Computed values

- Pd3Ni (C2/m), Fe substituting for Pd (site 1 of 3), 1 in 24: N12 (remark: doubtful: it includes the strain energy of another functional's geometry) substitutional energy -0.43 eV
- IrB3 (P-6m2), neutral B vacancy (V_B) (6-fold site), calculated in a cell of 72 atoms: PBEsol density of states N(E) averaged over approximately EF ± 0.4 eV 0.409 states/eV per atom